When tetragonal BaMg2Bi2 in I4/mmm, tetragonal is calculated with r2SCAN+rVV10, the hole effective mass in the ab plane is 1.8 m_0 and the hole effective mass along the c axis is 0.11 m_0.
We ran r2SCAN on Sc3AuN in Imma and found that its shear modulus G is 61.7 GPa, its Young's modulus (Y) is 160 GPa, its Poisson's ratio is 0.29, its mass per unit volume is 6.82 g cm⁻³, its incompressibility K is 129 GPa and its universal anisotropy is 0.44.
We ran r2SCAN on monoclinic SrCuP2O7 in P2_1/c, monoclinic and found that its shear modulus G is 39.5 GPa, its Young's modulus (Y) is 101 GPa, its Poisson's ratio is 0.27, its mass per unit volume is 3.95 g cm⁻³, its incompressibility K is 71.5 GPa and its universal anisotropy is 0.76.
When TaMnRuIr in F-43m is calculated with r2SCAN, the average Bader volume per Ta atom is 12.4 Å³, the average Bader volume per Mn atom is 10.2 Å³, the average Bader volume per Ru atom is 17.1 Å³ and the average Bader volume per Ir atom is 20.3 Å³.
We ran r2SCAN on tetragonal Nb5Au4Si4 in I4/m, tetragonal and found that its color coordinate L* is 76, its a* (CIELAB colour) is 1, its b* is 1 and its colour coordinate C* (CIELAB) is 1.
When tetragonal Ni6ZnIn in P4/mmm, tetragonal is calculated with r2SCAN, the net magnetic moment μ is 0.30 μB per atom.
We ran r2SCAN on tetragonal Mg2AgGa in P4/mmm, tetragonal and found that its imaginary part of the dielectric constant due to interband transitions at 0.5 eV is 74, its imaginary part of the dielectric constant due to interband transitions at 0.75 eV is 32, its imaginary part of the dielectric constant due to interband transitions at 1 eV is 30, its imaginary part of the dielectric constant due to interband transitions at 1.25 eV is 51, its imaginary part of the dielectric constant due to interband transitions at 1.5 eV is 27 and its imaginary part of the dielectric constant due to interband transitions at 2 eV is 8.8.
We ran r2SCAN+rVV10 shifted to the HSE06 gap on triclinic C18H14F2N2Si in P-1, triclinic and found that its calculated absorption onset relative to the band gap is 0.07 eV, its direct absorption edge (α = 10 μm⁻¹) is 3.01 eV, its α_direct at λ = 589 nm is 0.00 per μm and its ideal solar cell efficiency η (thickness L = 0.5 μm, direct absorption) is 4.3 %.
When orthorhombic Ca2AlGe3 in Pnma, orthorhombic is calculated with r2SCAN, the shortest Ge–Ge distance is 2.48 Å, the shortest Al–Ge distance is 2.57 Å and the shortest Ca–Ge distance is 3.03 Å.
When monoclinic Ba2MgReN4 in P2_1/m, monoclinic is calculated with r2SCAN, the real part of the dielectric function at 633 nm is 3.9 and the imaginary relative permittivity (2nk) at 633 nm is 1.3.
When cubic LiZrNiGa in F-43m, cubic is calculated with r2SCAN, the valence-band separation Ev1 − Ev2 is 0.21 eV.
We ran r2SCAN shifted to the HSE06 gap on ScTiSbO6 in P-31c and found that its direct absorption edge (α = 1 μm⁻¹) is 4.61 eV, its calculated absorption onset relative to the band gap is 0.17 eV, its direct absorption edge (α = 10 μm⁻¹) is 4.78 eV, its α_direct at λ = 589 nm is 0.00 per μm and its ideal solar cell efficiency η (thickness L = 0.5 μm, direct absorption) is 0.0 %.
When monoclinic Hg3O(AsO4) in P2_1/c, monoclinic is calculated with r2SCAN shifted to the HSE06 gap, the refractive index n (λ → ∞) is 2.18, the electronic part of the relative permittivity (εel) is 4.77, the refractive index at a wavelength of 589 nm is 2.33, the birefringence in the long-wavelength limit is 0.161, the Δn at 589 nm is 0.260 and the direct absorption edge (α = 1 μm⁻¹) is 2.75 eV.
We ran r2SCAN+rVV10 on monoclinic In(O2)F4 in C2/m, monoclinic and found that its calculated energy band gap is 1.15 eV.
When tetragonal Nb2Ir2GaSb in I-42d, tetragonal is calculated with r2SCAN, the average QTAIM charge of Nb is 1.44 e, the average QTAIM charge of Ir is -1.67 e, the average QTAIM charge of Ga is 0.32 e and the average QTAIM charge of Sb is 0.14 e.
When monoclinic KNpBr6 in C2/m, monoclinic is calculated with r2SCAN+rVV10 shifted to the HSE06 gap, the refractive index n (λ → ∞) is 2.01, the electronic part of the relative permittivity (εel) is 4.03, the refractive index at a wavelength of 589 nm is 2.23, the birefringence in the long-wavelength limit is 0.051, the Δn at 589 nm is 0.066 and the direct absorption edge (α = 1 μm⁻¹) is 2.23 eV.